Formula	Space group	Case	Functional	Remark	Result
Sc4RuZn	P4/mmm	-	SevenNet-0 (machine-learned potential)	doubtful: it relaxed to a cell whose proportions differ from the given one's by over 8%; without LO-TO splitting	top zone-centre optical mode 201 cm-1
monoclinic SnSi3C	Cm, monoclinic	-	r²SCAN	-	a-axis lattice constant 13.08 angstrom; b lattice parameter 3.229 angstrom; cell parameter along the c axis 9.804 angstrom; mass per unit volume 4.046 g/cm³; average nearest-neighbor distance 2.114 angstrom; β angle of the conventional unit cell 121.5 deg
PuIr2	Fd-3m	Ca substituting for Pu, 1 in 8	GGA-PBEsol	-	density of states within about 0.4 eV of the Fermi energy 1.974 states/eV per atom; degree of spin polarisation around E_F 70.86 %; net magnetic moment of the simulation cell (spin only) 32.85 μB; maximum local spin moment 4.727 μB
tetragonal CaYSe2	P4/mmm, tetragonal	sodium dopant on a calcium site, substitution level 1/8	r²SCAN	-	ΔE_sub 0.63 eV